Simulation summary

HSE06 hybrid DFT run on Ag3LaSb2 [P-3m1, No. 164], (10-10) facet, 4.0 Å film (remark: doubtful: it includes the strain energy of another functional's geometry) finished: surface energy = 0.85 J/m²